formula  symmetry  system  theory  remark  result
Ce-doped orthorhombic Pbcn HfO$_2$ with 6.25% of cation sites doped  -  epitaxially strained to the (001) plane of the polar phase at -2% biaxial strain, in its own lowest-energy orientation, single Hf$_{30}$Ce$_2$O$_{64}$ SQS  HSE06 on r²SCAN+rVV10 geometries  not checked against measurements  computed energy gap (counting any defect levels) 4.25 eV
a 4-layer stack of BN in Ab Ba Ac Ca stacking  -  sites lettered from the bottom, anions in capitals  r²SCAN+rVV10  not checked against measurements  binding energy per pair of adjacent layers 21.12 meV/Å^2; out-of-plane potential difference (top minus bottom, in vacuum) 124.3 mV; out-of-plane 2D polarisation (positive upwards) 1.101 pC/m
clean Ru(0001)  -  reaction Ru(EtCp)(dmpd) → C14H19Ru* + H* (by C-H scission; Ru(EtCp)(dmpd) = (2,4-dimethylpentadienyl)(ethylcyclopentadienyl)ruthenium) at a full inhibitor layer of aniline (bound by aniline → C6H6N* + ½ H2; 1.9 per nm²), 1.57 nm² supercell  r²SCAN+rVV10  -  Bader atomic charge of the Ru atom taking part in the reaction, at the transition state 0.07 e; Bader atomic charge of the C atom taking part in the reaction, at the transition state -0.23 e; Bader atomic charge of the H atom taking part in the reaction, at the transition state 0.00 e
amorphous mixed oxide of indium, gallium and zinc in the atomic proportions 10:1:1  -  In atom (bonded to 5 O; 3.21 Å from the defect) at interstitial H (charge +1; as a hydroxyl; nearest metals In at 2.6 Å, In at 2.7 Å, In at 2.8 Å, Ga at 3.0 Å and In at 3.2 Å)  LAK on r²SCAN geometries  such values missed their lab check, which had only other elements; a learned potential made the glass  ¹¹⁵In nuclear quadrupole coupling constant (C_Q) -136 MHz
perovskite CaTiO$_3$ supercell of 8 formula units with 1 Ti replaced by Ga and 1 H added interstitially  -  most stable configuration found, fully relaxed, P1 symmetry, pseudocubic a ≤ b ≤ c  r²SCAN+rVV10  not checked against measurements  lattice parameter along the a axis 3.809 Å; cell length b 3.816 Å; lattice constant c 3.827 Å; formula-unit volume 55.61 Å3; mean bridging-anion bond angle between neighbouring octahedra 153.4 degrees; maximum lattice angle deviation from 90° 1.3 degrees
gas-phase silylation Ir(CH2CHCHCH2)Cp + SiH4 → Ir(CH2CHCHCH2)(SiH3) + CpH  -  -  transition-state theory with Eckart tunneling on r²SCAN-D4//ωB97X-D3(BJ)  not checked against measurements; in ωB97M-V at 300 °C it's limited by the products' separation, so only an upper bound  log10 of the high-pressure-limit rate constant (cm³ molecule⁻¹ s⁻¹) at 100 °C -32.9; log10 of the high-pressure-limit rate constant (cm³ molecule⁻¹ s⁻¹) at 200 °C -27.2; log10 of the high-pressure-limit rate constant (cm³ molecule⁻¹ s⁻¹) at 300 °C -23.6; log10 of the high-pressure-limit rate constant (cm³ molecule⁻¹ s⁻¹) at 400 °C -21.2
the gas-phase ion-pair formation e⁻ + Mg(OH)(OiPr) → Mg(OH)⁻ + OiPr⁺ (rearranged) + e⁻  -  -  PBE0-D3(BJ)//ωB97X-D3(BJ)  not checked against measurements  0 K thermochemical threshold energy 8.38 eV
Hf(NEtMe)4 adsorbed on bare Mo(110)  -  non-dissociative adsorption, θ = 0.65 nm⁻²  r²SCAN+rVV10  -  deformation energy of the substrate 0.37 eV; ΔE$_{def}$ of the adsorbate 1.74 eV; interaction energy between the distorted adsorbate and distorted surface -5.82 eV; dispersion component of the adsorption energy from the nonlocal correlation functional -1.58 eV
monoclinic HfO2  P21/c  C on O's site next to C on O's site, charge -1, spin 1/2, on the O site with 4 Hf at a mean 2.20 Å and the O site with 3 Hf at a mean 2.08 Å, about C1 symmetry, nucleus: C with 1 C at 1.47 Å and 4 Hf at 2.12 to 2.35 Å, part of the defect, 1.47 Å from the atom with the most spin  r²SCAN on HSE06 geometries  in a test radical the isotropic part was over 25% off the all-electron value  isotropic HFCC for ¹³C 9.76 MHz; dipolar part of the ¹³C hyperfine interaction, (A∥ − A$_{iso}$)/2 16.9 MHz
unsupported ($\bar{1}$01) nanosheet comprising 8 cationic layers of m-ZrO$_2$ (P21/c)  -  2 O removed per 35 Å² of each surface, with 2 F added in place of each  r²SCAN+rVV10  not checked against measurements  bond length averaged over surface fluorine atoms attached to 1 cation 1.90 Å; average Bader charge of surface F bonded to 1 cation -0.68 e; ⟨M–F⟩ bond length of 2-coordinated surface F atoms 2.20 Å; mean Bader charge of 2-coordinate fluorine at the surface -0.76 e; ⟨M–O⟩ bond length of 3-coordinated surface O atoms 2.09 Å; mean Bader charge of 3-coordinate oxygen at the surface -1.28 e
hydrogen diffusion from below toward the Pt(111) surface  -  hydrogen at 2.1 atoms/nm², resurfacing from the most favorable site at most 2.15 Å deep to the most favorable surface site  r²SCAN+rVV10 on rescaled rev-vdW-DF2 geometries  -  overall electronic energy barrier (w/o ZPVE) 0.12 eV
shorted capacitor of monoclinic (P21/c) HfO2 (001) between Ti-ended TiN(111) electrodes  -  8 cation planes thick, clamped to the polar phase's lattice, twofold axis a along the polar phase's long axis, rock-salt TiN strained to fit the film, abrupt single-domain model  RPBE on r²SCAN+rVV10 geometries  not checked against measurements  through-thickness electric field in the film (absolute value) 0.0 MV/cm